First-principles data

substitutional nitrogen impurity (N_O) in low-density (5.53 g cm⁻³) amorphous InGaZnO4, O site originally coordinated by four In atoms at 2.13, 2.16, 2.22 and 2.34 Å by HSE06 (relaxed in HSE06) (remark: a learned potential made the glass; not checked against measurements, and a related check on crystals missed; one site in one model) => effective U of the defect -0.09 eV